According to a collision-limit estimate on CCSD(T)//PBE0-D3(BJ), the gas-phase reaction Mg(acnac)2 → Mg(acnac) + acnac (acnac: 4-methylamino-3-penten-2-onato) (remark: not checked against measurements) has an upper-limit estimate of log10(k_∞ / s⁻¹) at T = 200 °C of -33.7, an upper-limit estimate of log10(k_∞ / s⁻¹) at T = 300 °C of -24.2 and an upper-limit estimate of log10(k_∞ / s⁻¹) at T = 400 °C of -17.5.
According to a collision-limit estimate on ωB97M(2)//PBE0-D3(BJ), the gas-phase reaction HfBr(OMe)3 → Hf(OMe)3 + Br (remark: not checked against measurements) has an upper-limit estimate of log10(k_∞ / s⁻¹) at T = 200 °C of -31.3, an upper-limit estimate of log10(k_∞ / s⁻¹) at T = 300 °C of -22.5 and an upper-limit estimate of log10(k_∞ / s⁻¹) at T = 400 °C of -16.4.
At the a collision-limit estimate on ωB97M(2)//PBE0-D3(BJ) level, the gas-phase reaction BBr3(NMe3) → BBr3 + NMe3 (remark: not checked against measurements) shows an upper-limit estimate of log10(k_∞ / s⁻¹) at T = 200 °C of 3.5, an upper-limit estimate of log10(k_∞ / s⁻¹) at T = 300 °C of 6.2 and an upper-limit estimate of log10(k_∞ / s⁻¹) at T = 400 °C of 8.1.
At the a collision-limit estimate on ωB97M(2)//PBE0-D3(BJ) level, the gas-phase reaction TeCl(OSiMe3) → TeCl + OSiMe3 (remark: not checked against measurements; spin-orbit coupling is treated only roughly) shows an upper-limit estimate of log10(k_∞ / s⁻¹) at T = 200 °C of -13.2, an upper-limit estimate of log10(k_∞ / s⁻¹) at T = 300 °C of -7.7 and an upper-limit estimate of log10(k_∞ / s⁻¹) at T = 400 °C of -3.8.
At the a collision-limit estimate on ωB97M(2)//PBE0-D3(BJ) level, the gas-phase reaction GaBr3(NHMe2) → GaBr3 + HNMe2 (remark: not checked against measurements) shows an upper-limit estimate of log10(k_∞ / s⁻¹) at T = 200 °C of 1.7, an upper-limit estimate of log10(k_∞ / s⁻¹) at T = 300 °C of 4.7 and an upper-limit estimate of log10(k_∞ / s⁻¹) at T = 400 °C of 6.7.
According to a collision-limit estimate on PBE0-D3(BJ), the gas-phase reaction Rh(thd)(CO)2 → Rh(CO)2 + thd (thd: 2,2,6,6-tetramethyl-3,5-heptanedionato) (remark: not checked against measurements) has an upper-limit estimate of log10(k_∞ / s⁻¹) at T = 200 °C of -22.4, an upper-limit estimate of log10(k_∞ / s⁻¹) at T = 300 °C of -14.5 and an upper-limit estimate of log10(k_∞ / s⁻¹) at T = 400 °C of -9.0.
At the a collision-limit estimate on r²SCAN-D4//PBE0-D3(BJ) level, the gas-phase reaction InH2(NH2) → InH(NH2) + H (remark: not checked against measurements) shows an upper-limit estimate of log10(k_∞ / s⁻¹) at T = 200 °C of -15.4, an upper-limit estimate of log10(k_∞ / s⁻¹) at T = 300 °C of -9.8 and an upper-limit estimate of log10(k_∞ / s⁻¹) at T = 400 °C of -5.9.
At the a collision-limit estimate on ωB97M(2)//PBE0-D3(BJ) level, the gas-phase reaction PdCp(allyl) → PdCp + allyl (remark: not checked against measurements; a structure keeps a stray imaginary mode) shows an upper-limit estimate of log10(k_∞ / s⁻¹) at T = 200 °C of -16.0, an upper-limit estimate of log10(k_∞ / s⁻¹) at T = 300 °C of -9.7 and an upper-limit estimate of log10(k_∞ / s⁻¹) at T = 400 °C of -5.3.